Computed values

crystal  case  method  remark  result
a-InGaO (In:Ga = 1:2)  O atom (bonded to 1 In and 3 Ga; to 2 In and 2 Ga without the defect; 3.95 Å from the defect) at an O vacancy (charge +2; the missing O was bonded to 2 In and 1 Ga; nearest metals In at 1.6 Å, Ga at 2.6 Å, In at 2.6 Å, Ga at 3.1 Å and Ga at 3.6 Å)  r2SCAN  such values missed their lab check; a learned potential made the glass; includes a lasting rearrangement of the glass; the sign means little, as η is near 1  quadrupole coupling C_Q of ¹⁷O -2.48 MHz; field-gradient asymmetry η 0.99
amorphous In-Ga-Zn oxide (In:Ga:Zn = 1:4:1)  O atom (bonded to 3 Ga; 3.73 Å from the defect) at interstitial H (charge -1; as a hydroxyl; nearest metals Ga at 2.3 Å, Ga at 2.5 Å, Ga at 2.5 Å, Ga at 2.9 Å and In at 3.3 Å)  LAK on r²SCAN geometries  such values missed their lab check; a learned potential made the glass; metals trap two of the electrons, and in HSE06 such forms are almost never as stable as charge +1; includes a lasting rearrangement of the glass  quadrupole coupling C_Q of ¹⁷O 5.13 MHz
a-InGaO (In:Ga = 1:5)  O atom (bonded to 2 In and 1 Ga; 3.26 Å from the defect) at interstitial H (charge +1; as a hydroxyl; nearest metals Ga at 2.4 Å, Ga at 2.6 Å, Ga at 2.7 Å, In at 2.8 Å and In at 2.9 Å)  r2SCAN  such values missed their lab check; a learned potential made the glass  quadrupole coupling C_Q of ¹⁷O 6.00 MHz; field-gradient asymmetry η 0.37
a-InZnO (In:Zn = 1:3)  O atom (bonded to 1 In and 4 Zn; 2.13 Å from the defect) at interstitial H (charge +1; as a hydroxyl; nearest metals Zn at 2.4 Å, In at 2.5 Å, Zn at 2.5 Å, In at 2.6 Å and Zn at 3.0 Å)  LAK on r²SCAN geometries  such values missed their lab check; a learned potential made the glass  quadrupole coupling C_Q of ¹⁷O -2.48 MHz
amorphous In-Zn oxide (In:Zn = 2:1)  O atom (bonded to 4 In; 3.57 Å from the defect) at an O vacancy holding one H (charge +1; as H on metal; the missing O was bonded to 4 In; nearest metals In at 1.9 Å, In at 2.4 Å, In at 2.4 Å, In at 2.8 Å and Zn at 3.5 Å)  HSE06 on r²SCAN geometries  such values missed their lab check; a learned potential made the glass  quadrupole coupling C_Q of ¹⁷O -1.75 MHz
amorphous In-Ga-Zn oxide (In:Ga:Zn = 4:1:1)  O atom (bonded to 3 In; 3.33 Å from the defect) at interstitial H (charge -1; as H on metal; nearest metals Zn at 1.6 Å, In at 1.9 Å, Ga at 2.8 Å, In at 2.9 Å and Ga at 3.0 Å)  LAK on r²SCAN geometries  such values missed their lab check; a learned potential made the glass; usually not the lowest form at this charge; includes a lasting rearrangement of the glass  quadrupole coupling C_Q of ¹⁷O 3.23 MHz
a-GaZnO (Ga:Zn = 5:1)  O atom (bonded to 2 Ga; to 3 Ga without the defect; 2.43 Å from the defect) at an O vacancy (charge 0; the missing O was bonded to 3 Ga; nearest metals Ga at 1.5 Å, Ga at 1.5 Å, Ga at 2.4 Å, Ga at 2.9 Å and Ga at 3.3 Å)  LAK on r²SCAN geometries  such values missed their lab check; a learned potential made the glass; the sign means little, as η is near 1  quadrupole coupling C_Q of ¹⁷O -4.63 MHz
amorphous multicomponent oxide with In, Ga and Zn cations in a mole ratio of 10:1:1  O atom (bonded to 1 In, 1 Ga and 1 Zn at 1.80 to 2.12 Å), defect-free, quenched sample 6  HSE06 on r²SCAN geometries  such values missed their lab check; a learned potential made the glass  quadrupole coupling C_Q of ¹⁷O 5.55 MHz